Computed values

| formula | symmetry | case | method | remark | result |
|---|---|---|---|---|---|
| InAlN2 | Pmc21 | -2.4% biaxial strain in the (010) plane | SevenNet-0 (machine-learned potential) | - | energy difference ΔE with respect to the unstrained lattice 13.98 meV atom⁻¹; average of the two in-plane principal stresses (tension taken as positive) -7.194 GPa |
| Cd<sub>2</sub>Hg<sub>3</sub>S<sub>3</sub>Se<sub>2</sub> | Imm2, no. 44 | +2.4% biaxial strain in the (001) plane, other dimensions held | Stillinger-Weber (force field) | - | energy difference ΔE with respect to the unstrained lattice 12.19 meV atom⁻¹; average of the two in-plane principal stresses (tension taken as positive) 2.974 GPa |
| InGa<sub>3</sub>P<sub>2</sub>Sb<sub>2</sub> | P-4m2, no. 115 | -3% biaxial strain in the (001) plane, other dimensions held | DFT-LDA | - | energy difference ΔE with respect to the unstrained lattice 23.00 meV atom⁻¹; average of the two in-plane principal stresses (tension taken as positive) -5.256 GPa |
| Ag3TaSSe3 | R3m | -2.25% biaxial strain in the (0001) plane | GGA-PBEsol | - | energy difference ΔE with respect to the unstrained lattice 3.107 meV atom⁻¹; average of the two in-plane principal stresses (tension taken as positive) -0.763 GPa |
| InFeB2O6 | R-3 | -2% uniaxial strain along [11-20] | MACE-MPA-0 (machine-learned potential) | not the ground state | energy difference ΔE with respect to the unstrained lattice 3.125 meV atom⁻¹; uniaxial stress (+ tensile, − compressive) -4.969 GPa |
| hcp cobalt | P6<sub>3</sub>/mmc, no. 194 | +4.5% shear strain between [1-100] and [0001] | EAM (force field) | - | energy difference ΔE with respect to the unstrained lattice 4.411 meV atom⁻¹; shear stress 2.840 GPa |
| Zr<sub>4</sub>Mo<sub>4</sub>Al<sub>3</sub>Ga | Amm2, no. 38 | -2.4% biaxial strain in the (001) plane | r²SCAN | doubtful | energy difference ΔE with respect to the unstrained lattice 19.91 meV atom⁻¹ |
| Be3ZnSeTe3 | Pm | +2% biaxial strain in the (100) plane, other dimensions held | r²SCAN | - | energy difference ΔE with respect to the unstrained lattice 8.197 meV atom⁻¹; average of the two in-plane principal stresses (tension taken as positive) 2.759 GPa |